At the HSE06 level, the CuEuTeF(102) surface (P4/nmm) (outermost layer CuF, subsurface Te, from the bulk band edges) shows an ionization potential (IP) of 4.2 eV.
At the HSE06 level, the BaGeF6(01-12) surface (R-3m) (outermost layer F, subsurface 2 F, from the bulk band edges) shows an ionization potential (IP) of 10.6 eV.
At the r²SCAN+rVV10 level, the ZnCd4Se5(11-20) surface (R3m) (outermost layer ZnCd4Se5, subsurface ZnCd4Se5, from the bulk band edges) shows an ionization potential (IP) of 5.9 eV.
At the r²SCAN+rVV10 level, the (13-3) surface of Mg3Se2S (Cc) (ending in Mg3Se2S over Mg3Se2S, from the bulk band edges) shows an ionization potential (IP) of 6.5 eV.
According to HSE06, the Nb8SrO14(100) surface (Pbam) (outermost layer 3 O (out of 4 O), subsurface O (out of 4 O), 4 Nb, SrO6, 4 Nb, 4 O and 4 O, from the bulk band edges) has an ionization potential (IP) of 6.2 eV.
According to r²SCAN, the BeLi2SiO4(010) surface (Pc) (outermost layer O, subsurface LiBe, O and O, from the bulk band edges) has an ionization potential (IP) of 7.1 eV.
According to HSE06, the K2Te(110) surface (Fm-3m) (outermost layer K2Te, subsurface K2Te, from the bulk band edges) has an ionization potential (IP) of 4.7 eV.
At the HSE06 level, the Na2HfO6H6(10-14) surface (R-3) (outermost layer H, subsurface OH, NaOH and O, from the bulk band edges) shows an ionization potential (IP) of 6.4 eV.
According to r²SCAN, the (310) surface of InAl2N3 (Cmc21) (ending in InAlN2 over Al, from the bulk band edges) has an ionization potential (IP) of 6.0 eV.
According to HSE06, the Rb3NpO4(OH)2·H2O(011) surface (P2_1/c) (outermost layer RbO, subsurface a half layer of H and H, from the bulk band edges) has an ionization potential (IP) of 5.8 eV.
At the HSE06 level, the MoW2Se6(0001) surface (P3m1) (outermost layer Se, subsurface Mo, Se and Se, from the bulk band edges) shows an ionization potential (IP) of 5.3 eV.
According to HSE06, the MgBa2As2(130) surface (Cmc2_1) (outermost layer Ba, subsurface Mg, from the bulk band edges) has an ionization potential (IP) of 3.2 eV.
At the HSE06 level, the (110) surface of pseudocubic Si3P4 (P-43m) (ending in P over 2 Si, from the bulk band edges) shows an ionization potential (IP) of 5.3 eV.
According to HSE06, the (010) surface of AgGaTeS (Cc) (ending in GaS over Te, from the bulk band edges) has an ionization potential (IP) of 5.8 eV.
At the HSE06 level, the (100) surface of Zn5SeS4 (I-4m2) (ending in Zn5SeS4 over Zn5SeS4, from the bulk band edges) shows an ionization potential (IP) of 6.6 eV.
According to HSE06, the BaSO4(001) surface (Pnma) (outermost layer O, subsurface O and Ba, from the bulk band edges) has an ionization potential (IP) of 8.1 eV.
At the r²SCAN+U level, the MoGaO4(310) surface (I4_1md) (outermost layer 2 O, subsurface 2 O, GaMo and 2 O, from the bulk band edges) shows an ionization potential (IP) of 7.1 eV.
At the HSE06 level, the (0001) surface of kutnahorite (CaMnC2O6) (outermost layer a half layer of Mn, subsurface CO3, from the bulk band edges) shows an ionization potential (IP) of 6.0 eV.
At the r²SCAN level, the RhPtCa2O6(001) surface (C2/m) (outermost layer O, subsurface Rh, from the bulk band edges) shows an ionization potential (IP) of 5.9 eV.
According to r²SCAN+rVV10, the (001) surface of CsGdSiS4 (P212121) (ending in Cs over S, from the bulk band edges) has an ionization potential (IP) of 4.0 eV.
At the HSE06 level, the (10-11) surface of Ba3W2O9 (R-3c) (ending in O (out of BaO2) over BaO (out of BaO2) and O, from the bulk band edges) shows an ionization potential (IP) of 7.3 eV.
At the r²SCAN level, the HfZn2O4(20-1) surface (C2/m) (outermost layer O, subsurface Zn, from the bulk band edges) shows an ionization potential (IP) of 7.3 eV.
At the HSE06 level, the AlMg2AgSe4(110) surface (I-42m) (outermost layer Se, subsurface 2 Mg, from the bulk band edges) shows an ionization potential (IP) of 6.6 eV.
At the r²SCAN+rVV10 level, the TiBa4P4(100) surface (P-43n) (outermost layer 2 Ba, subsurface 2 P (out of Ba4P2), Ti, Ba4P2, 2 Ba, 2 P, 4 P, 2 Ba, 3 Ti, 2 Ba and 6 P, from the bulk band edges) shows an ionization potential (IP) of 2.4 eV.
At the r²SCAN level, the α-SrCN2(010) surface (Pnma) (outermost layer SrCN2, subsurface SrCN2, from the bulk band edges) shows an ionization potential (IP) of 4.5 eV.
According to HSE06, the NbBa2Li3N4(100) surface (C2/c) (outermost layer Li, subsurface Ba, from the bulk band edges) has an ionization potential (IP) of 3.0 eV.
At the r²SCAN+rVV10 level, the Ba5Sb2OSe(001) surface (P4/mmm) (outermost layer BaSe, subsurface Ba, from the bulk band edges) shows an ionization potential (IP) of 3.4 eV.
According to HSE06, the PbFCl-type LaSF(100) surface (outermost layer LaSF, subsurface LaSF, from the bulk band edges) has an ionization potential (IP) of 6.1 eV.
According to r²SCAN, the Ce2O2Te(103) surface (I4/mmm) (outermost layer O, subsurface Ce, from the bulk band edges) has an ionization potential (IP) of 2.9 eV.
According to HSE06, the W2Se3S(0001) surface (P-6m2) (outermost layer S, subsurface W, from the bulk band edges) has an ionization potential (IP) of 5.3 eV.
According to HSE06, the CsSbClF3(100) surface (I-42m) (outermost layer a half layer of F, subsurface a half layer of F and Sb2Cl, from the bulk band edges) has an ionization potential (IP) of 6.8 eV.
At the HSE06 level, the Li2BH6N(02-21) surface (R-3) (outermost layer H, subsurface 2 H, from the bulk band edges) shows an ionization potential (IP) of 6.9 eV.